{"formula": "freestanding (110)-oriented tetragonal HfO2 (P42/nmc) thin film with a thickness of 8 cation layers", "case": "H2O adsorbed on both surfaces at 2 per 26 Å² each, indexed to lattice parameters 3.6, 3.6 and 5.2 Å", "xc": "HSE06 on r2SCAN+rVV10 geometries", "remark": "not checked against measurements", "E(parent bulk) − E(monoclinic P21/c bulk) [meV per cation]": 154.7}
{"formula": "substrate-free ZrO2 film with a thickness of 6 cation layers, cut parallel to the (001) plane of the polar Pca21 crystal", "case": "2 extra F⁻ on the positive face and 2 F in place of O on the negative per 27 Å² cell, polar c-axis, faces named by the as-cut polarization direction", "xc": "HSE06 on r2SCAN+rVV10 geometries", "remark": "not checked against measurements", "E(parent bulk) − E(monoclinic P21/c bulk) [meV per cation]": 62.7}
{"formula": "substrate-free Hf0.5Zr0.5O2 film 2 cation layers thick, cut parallel to the (001) plane of the non-polar Pbcn crystal", "case": "Miller indices referred to a 5.0 × 5.7 × 5.2 Å cell, alternating Hf and Zr planes, clean surface", "xc": "r2SCAN+rVV10", "remark": "not checked against measurements", "E(parent bulk) − E(monoclinic P21/c bulk) [meV per cation]": 131.8}